Within DFT-r2SCAN, an Y atom dissolved interstitially in amorphous Ti37Al27C36 (relaxed from the largest voids, mean over sites) (remark: a learned potential made the glass) is found to have a magnetic moment of Y (at rest) of 0.0 μB and a distance from Y to its nearest atom (at rest) of 2.43 Å.